DFT results

At the harmonic transition-state theory on optB88-vdW//rev-vdW-DF2 level, the reaction Ni(CH3C(CH2)CH3)Cl* → NiCl* + CH3C(CH2)CH3* on Al-terminated Ni2Al3(10-11) (remark: the same calculation in rev-vdW-DF2 missed its lab check on barriers) shows a log10(k1/s⁻¹), forward step, T = 200 °C of 7.5, a log10(k1/s⁻¹), forward step, T = 300 °C of 8.7, a log10(k1/s⁻¹), forward step, T = 400 °C of 9.5 and a log10 of the backward rate constant in site⁻¹ s⁻¹ at 300 °C and unit coverages of 4.8.

According to harmonic transition-state theory on RPBE//rev-vdW-DF2, Rh(cyclo-CCHCHCHCH)(CO)2* → Rh(CO)2* + cyclo-CCHCHCHCH* on Rh(100) (remark: an adsorbate's ring lies on the surface, and has nearly left its metal) has a log10(k1/s⁻¹), forward step, T = 200 °C of 6.2, a log10(k1/s⁻¹), forward step, T = 300 °C of 7.3 and a log10(k1/s⁻¹), forward step, T = 400 °C of 8.1.

At the harmonic transition-state theory on RPBE//rev-vdW-DF2 level, HCOOH* + Cl* → HCOO* + HCl* on Ru(0001) predosed to 5.9 Cl per nm² (lateral cell area: 1.02 nm²) (remark: the saddle is mainly another motion than the bond's breaking) shows a log₁₀(k1/s⁻¹), forward step, per site with θ = 1 for each adsorbed reactant, T = 200 °C of 2.0, a log₁₀(k1/s⁻¹), forward step, per site with θ = 1 for each adsorbed reactant, T = 300 °C of 3.8, a log₁₀(k1/s⁻¹), forward step, per site with θ = 1 for each adsorbed reactant, T = 400 °C of 5.0 and a log10 of the backward rate constant in site⁻¹ s⁻¹ at 300 °C and unit coverages of 7.2.

According to harmonic transition-state theory on r2SCAN+rVV10//rev-vdW-DF2, the elementary step Al(CH3)2Cl* → Al(CH3)2* + Cl* on Al3Sc(111) (Al/Sc termination, CH3 precoverage 8.6 nm⁻²) (lateral cell area: 1.16 nm²) (remark: the same calculation in rev-vdW-DF2 missed its lab check on clean surfaces' barriers; may be too fast, as any rise to the separated fragments isn't counted) has a log10(k1/s⁻¹), forward step, T = 200 °C of -2.8, a log10(k1/s⁻¹), forward step, T = 300 °C of -0.3, a log10(k1/s⁻¹), forward step, T = 400 °C of 1.5 and a log10 γ (reaction probability per gas-phase collision with the surface, no blocking by the layer, 300 °C) of -11.9.